{"formula": "Ta5Ga3", "sg": "P63/mcm", "xc": "r²SCAN", "ρ [g/cm³]": 13.77, "energy relative to competing phases [meV per atom]": 104, "cohesive energy Ec [eV per atom]": 6.28, "Fermi-level density of states [per eV per atom]": 0.76}